We ran LAK on r2SCAN geometries on a Zn atom (neighbours O at 1.94, 1.94, 2.02 and 2.04 Å; nearest metal Zn at 3.04 Å; 4.36 Å from the defect) at interstitial H (charge 0; as H on metal; nearest metals Zn at 1.7 Å, In at 2.5 Å, Zn at 3.1 Å, In at 3.1 Å and In at 3.3 Å) in amorphous InGaZnO_x (In/Ga/Zn molar ratio 5/1/6) (remark: a learned potential made the glass; the structure isn't a minimum in HSE06; this form is never the stable one in HSE06) and found that its site-projected s spin magnetisation (PAW sphere) is -0.001 electrons, its p-projected spin density integrated over the atomic PAW sphere is 0.002 electrons and its l = 2 spin population in the atom's PAW augmentation sphere is 0.006 electrons.